Simulation summary

Task: estimate the PET-OMat-S (machine-learned potential) result for Mg₂FeVO₆ in P4/mmm, no. 123 (remark: without LO-TO splitting).
Answer: ω_max(Γ) 767 cm^-1

Task: estimate the PBE+U result for Sb₂VMoO₈ in Pc, no. 7.
Answer: unit-cell parameter a 4.827 angstrom, b lattice parameter 5.567 angstrom, lattice constant c 12.27 angstrom and ∠(a, c) of the conventional cell 109.0 deg